Formula & Symmetry & Theory & Static dielectric constant κ \\
\hline
Sr$_2$HfPtO$_6$ & C2/m & r2SCAN meta-GGA & 18.2 \\
RbGaH$_4$ & F$\bar{4}$3m & DFT (PBEsol) & 5.7 \\